Compound; System; Theory; Remark; Direction-averaged optical permittivity
tetragonal (P42/nmc) HfO2 with La on 3.12% of the cation sites and V on 3.12% of the cation sites; stress-free, one quasi-random Hf30LaVO64 cell; hybrid DFT (HSE06); "not checked against measurements; the tetragonal cell is distorted, and is tetragonal only on average"; 4.44
ZrO₂:Sc,W (6.25 and 3.12 cat%, respectively) in the monoclinic P21/c phase; no applied stress, one SQS realization with cell contents Zr₂₉Sc₂WO₆₄; hybrid DFT (HSE06); not checked against measurements; 4.54
polar orthorhombic ZrO₂ (space group Pca2_1) with 3.12% of the cations replaced by Ca and 3.12% by W; no applied stress, one SQS realization with cell contents Zr₃₀CaWO₆₄; DFT-PBEsol; not checked against measurements; 5.55
polar orthorhombic ZrO₂ (space group Pca2_1) with 3.12% of the cations replaced by Ge and 3.12% by Sn; no applied stress, one SQS realization with cell contents Zr₃₀GeSnO₆₄; DFT-PBEsol; not checked against measurements; 5.48
polar orthorhombic Hf₀.₅Zr₀.₅O₂ (space group Pca2_1) with 3.12% of the cations replaced by Ca and 3.12% by W; no applied stress, one SQS realization with cell contents Hf₁₅Zr₁₅CaWO₆₄; r2SCAN+rVV10; not checked against measurements; 4.93
tetragonal (P42/nmc) Hf0.75Zr0.25O2 with Ge on 6.25% of the cation sites; stress-free, one quasi-random Hf23Zr7Ge2O64 cell; DFT-PBEsol; "not checked against measurements; the tetragonal cell is distorted, and is tetragonal only on average; the cell is held, and may deform if free"; 5.20
HfO₂ (polar orthorhombic, Pca2_1) co-doped with La on 3.12% and Y on 3.12% of cation sites, with charge-compensating vacancies on 1.56% of the O sublattice; no applied stress, one SQS realization with cell contents Hf₃₀LaYO₆₃; r2SCAN+rVV10; not checked against measurements; 4.70
vanadium and nitrogen co-doped monoclinic ZrO₂ (P21/c) with cation-site and anion-site dopant fractions of 3.12% and 1.56% respectively; no applied stress, one SQS realization with cell contents Zr₃₁VO₆₃N; hybrid DFT (HSE06); not checked against measurements; 4.58
HfO₂ (polar orthorhombic, No. 29) doped with Al on 6.25% of cation sites and H on 3.12% of anion sites; no applied stress, one SQS realization with cell contents Hf₃₀Al₂O₆₂H₂; DFT (LDA); not checked against measurements; 5.12
(Y,Si):ZrO₂, tetragonal P42/nmc, 12.5% Y plus 6.25% Si cation-site substitution with compensating vacancies on 3.12% of O sites; no applied stress, one SQS realization with cell contents Zr₂₆Y₄Si₂O₆₂; DFT (LDA); "not checked against measurements; the tetragonal cell is distorted, and is tetragonal only on average"; 5.21
polar orthorhombic HfO₂ (space group Pca2_1) with 6.25% of the cations replaced by Sr and 12.5% by Ta; no applied stress, one SQS realization with cell contents Hf₂₆Ta₄Sr₂O₆₄; DFT-PBEsol; not checked against measurements; 5.21
tetragonal (P42/nmc) ZrO2 with Pr on 12.5% of the cation sites and compensating vacancies on 3.12% of the O sites; stress-free, one quasi-random Zr28Pr4O62 cell; DFT (r2SCAN); not checked against measurements; 4.97
ZrO₂:La,Mo (12.5 and 6.25 cat%, respectively) in the monoclinic P21/c phase; no applied stress, one SQS realization with cell contents Zr₂₆La₄Mo₂O₆₄; DFT-PBEsol; "not checked against measurements; the monoclinic phase is strongly distorted"; 5.43
tetragonal (P42/nmc) ZrO2 with Sc on 12.5% of the cation sites and Mo on 6.25% of the cation sites; stress-free, one quasi-random Zr26Sc4Mo2O64 cell; DFT-PBEsol; not checked against measurements; 5.66
polar orthorhombic Hf₀.₅Zr₀.₅O₂ (space group Pca2_1) with 3.12% of the cations replaced by La and 3.12% by P; no applied stress, one SQS realization with cell contents Hf₁₅Zr₁₅LaPO₆₄; hybrid DFT (HSE06); not checked against measurements; 4.47
charge-compensated Sc-doped tetragonal ZrO₂ (P42/nmc) with Sc on 12.5% of cation sites and vacancies on 3.12% of O sites; polar-phase (001) in-plane lattice, ε∥ = 0%, this phase in its lowest-energy epitaxial orientation, single quasirandom Zr₂₈Sc₄O₆₂ supercell; DFT-PBEsol; not checked against measurements; 5.42